Calculated properties

compound	symmetry	measured	theory	directional harmonic mean hole mass ⟨1/m_h*⟩⁻¹ [mₑ]	Voigt–Reuss–Hill shear modulus [GPa]	aggregate Young's modulus Y (VRH) [GPa]	elastic stiffness c11 [GPa]	elastic stiffness c12 [GPa]
LuGa2AlO6	R3	-	DFT-PBE	2.586	77.25	201.6	323.6	154.0
Cu2O	Pn-3m	hole mass 0.61 m_e, shear modulus 10.35 GPa (cuprite), Young's modulus 30.12 GPa (cuprite), C11 126.1 GPa (cuprite, 293 K), C12 108.6 GPa (cuprite, 293 K)	DFT-PBEsol	0.326	5.58	16.50	142.6	125.1